Compound & Space group & System & Method & Result \\
\hline
PtPb & P63/mmc & neutral Pt vacancy & r2SCAN with the RPA's correction & formation energy of a neutral Pt vacancy including the random phase approximation correction 0.98 eV \\
ThNiSi$_{2}$ & Cmcm & - & r2SCAN & mass density 8.32 g/cm3; energy above the convex hull of competing phases -46 meV atom⁻¹; E$_{coh}$ 5.85 eV/atom; total DOS at the Fermi energy 0.38 per eV per atom \\
orthorhombic perovskite PZO & Pbam & - & HSE06 & E$_{f}$ -2.54 eV/atom \\
CaZr$_{4}$Te$_{2}$Se$_{6}$(001) surface & C2/m & - & r2SCAN & H adsorption energy (r2SCAN) 0.10 eV \\
CdGaAsS & Pca2$_{1}$ & - & r2SCAN+rVV10 & mean atomic volume 23.6 Å³/atom \\
Zr$_{3}$NiO & Cmcm & - & r2SCAN & mass density 7.22 g/cm3; energy above the convex hull of competing phases -25 meV atom⁻¹; E$_{coh}$ 6.30 eV/atom; total DOS at the Fermi energy 0.63 per eV per atom \\
Sc5Hf5Si6 & Amm2 & - & r2SCAN & E$_{f}$ -0.79 eV/atom \\
Bi$_{2}$Ge$_{3}$S$_{6}$(0001) surface & R3m & - & r2SCAN+rVV10 & surface energy 0.16 J/m^2 \\
Zn$_{3}$WO$_{6}$ & R3 & - & r2SCAN+rVV10 & bulk modulus B 156 GPa \\
Nb$_{3}$Te$_{4}$S$_{2}$ & C2/m & - & r2SCAN+rVV10 & bulk modulus B 36 GPa \\
hexagonal ErInO$_{3}$ & - & - & r2SCAN+rVV10 & mass density 8.06 g/cm3; energy above the convex hull of competing phases 16 meV atom⁻¹ \\
Nd$_{2}$InTe & Cmcm & - & r2SCAN & shear modulus 32 GPa; modulus of elasticity in tension 82 GPa \\
monoclinic Cu$_{2}$SiS$_{3}$ & - & - & r2SCAN+rVV10 & mean atomic volume 17.2 Å³/atom \\
selenium hexafluoride (SeF$_{6}$) & R$\bar{3}$ & - & HSE06+D3 & mean atomic volume 14.7 Å³/atom \\
Gd$_{3}$Ni$_{7}$B$_{2}$ & P6$_{3}$/mmc & - & r2SCAN & E$_{f}$ -0.44 eV/atom \\
K3As2Te4 & P21/c & - & r2SCAN & E$_{f}$ -0.68 eV/atom \\